Simulation summary

At the r2SCAN+rVV10 level, a loss peak (mostly the umbrella of CH3 bonded to O) in the infrared difference spectrum (after less before, reacting groups only, field normal to the surface, 20 cm-1 line width) of the step OMe* → O* + CH3* (earlier: OMe is adsorbed alone) on bare Mo(110) (1.1 nm² cell) (remark: not checked against measurements; the product may have lower forms) shows an infrared intensity lost (per cell, as that of one line of the same height) of 3.9 km/mol. According to r2SCAN+rVV10, a loss peak (mostly the scissor of NH2 bonded to Si; the higher in wavenumber of 2 such) in the infrared difference spectrum (after less before, reacting groups only, field normal to the surface, 20 cm-1 line width) of the step N-H* + Hf(NMe2)4 → N-Hf(NMe2)3* + HNMe2 on amorphous Si₃N₄ surface terminated with 4.3 NH₂ and 4.3 NH groups per nm² (1.2 nm² cell) (remark: not checked against measurements; one small patch, and a learned potential made the glass; the product may have lower forms) has an infrared intensity lost (per cell, as that of one line of the same height) of 27 km/mol. At the r2SCAN+rVV10 level, a loss peak (mostly the O-H stretch of weakly hydrogen-bonded OH bonded to Si; the lower in wavenumber of 2 such) in the infrared difference spectrum (after less before, reacting groups only, field normal to the surface, 20 cm-1 line width) of the step La-O-H* + HfCl4 → La-O-HfCl3* + HCl (earlier: LaCp3 binds at O-H and loses Cp as CpH, then H2O replaces the grafted group's Cp with OH, releasing CpH (twice)) on OH-terminated α-cristobalite SiO₂(101) with 4.9 single Si-OH groups per nm² (1.6 nm² cell) (remark: not checked against measurements; other bonds also changed, which the equation doesn't show; the product may have lower forms) shows an infrared intensity lost (per cell, as that of one line of the same height) of 19 km/mol.